Computed values

Calculations on the added Co atom (originally bonded to 3 Co) carrying 2 PF3 on Co(0001) with an adatom (periodic surface cell, 1.31 nm² in area) with r²SCAN+rVV10 (remark: a state may be metastable) yield a Bader charge of the Co atom of 0.01 e, a total Bader charge of the ligands of -0.18 e, an outward displacement of the Co atom of 0.11 Å, a length of the Co atom's shortest bond to the surface of 2.26 Å and a number of the Co atom's remaining bonds to the surface of 3.